Simulation summary

MoZrCrRu in P4mm
functional: r²SCAN
average volume per atom: 15.5 Å³/atom

B2 AlIr in Pm-3m, +2.25% equibiaxial strain in (110)
functional: MACE-MPA-0 (machine-learned potential)
remark: without LO-TO splitting
top zone-centre optical mode: 262 cm-1

InY2O in R-3m
functional: AM05
electronic DOS in a window of about ±0.2 eV centered on the Fermi energy: 0.367 states/eV per atom
average Fermi velocity: 4.875 10⁵ m/s

LiK3O2 in Pn-3m
functional: GGA-PBEsol
remark: doubtful: the cell and its end members may not have kept one structure
energy relative to the composition-weighted average of Li2O and K2O in their Fm-3m forms: 234.1 meV atom⁻¹

Ti2ZrS2Se4 in P3m1
functional: r²SCAN+D3(BJ)
frequency of the lowest Γ-point optical mode (negative values denote imaginary frequencies): 24.96 cm-1

wurtzite indium antimonide in P63mc, -1.5% equibiaxial strain in (0001)
functional: PET-OMAD-S (machine-learned potential)
strain energy: 4.004 meV atom⁻¹
mean biaxial stress (tension positive): -1.256 GPa

Pd3VSe4 in P-43m
functional: PET-OMat-S (machine-learned potential)
average volume per atom: 25.8 Å³/atom

FeLa2MgSe6 in R-3
functional: GGA-PBEsol
average volume per atom: 22.5 Å³/atom